Simulation summary

Task: estimate the r2SCAN+rVV10 result for 5-atom copper nucleus on α-cristobalite SiO2(101) bearing 4.9 single (non-geminal) silanols per nm² (most favorable stacked or standing-up configuration) (remark: may include a change of the surface itself).
Answer: smallest Cu-Cu separation within the cluster 2.29 angstrom, shortest adsorbate–O(surface) distance 2.08 angstrom, overall charge state of the cluster from Bader charge analysis 0.11 e, total Hirshfeld spin moment of the cluster 0.7 μ_B and adhesion energy relative to the free cluster frozen in its supported geometry (positive = bound) 1.67 eV

Task: estimate the r2SCAN+rVV10 result for adsorbed Cu cluster of size n = 4 on Si(111) whose top Si atoms each carry one H (most favorable stacked or standing-up configuration).
Answer: smallest Cu-Cu separation within the cluster 2.29 angstrom, shortest adsorbate–H(surface) distance 1.59 angstrom, overall charge state of the cluster from Bader charge analysis -0.12 e, total Hirshfeld spin moment of the cluster 0.0 μ_B and adhesion energy relative to the free cluster frozen in its supported geometry (positive = bound) 3.30 eV

Q: What does DFT (PBEsol) give for Cu_4/RuAl(110) (clean surface) (most favorable stacked or standing-up configuration)?
A: The smallest Cu-Cu separation within the cluster is 2.36 angstrom, the shortest adsorbate–Ru(surface) distance is 2.45 angstrom, the overall charge state of the cluster from Bader charge analysis is -0.54 e, the total Hirshfeld spin moment of the cluster is 0.0 μ_B and the adhesion energy relative to the free cluster frozen in its supported geometry (positive = bound) is 7.95 eV.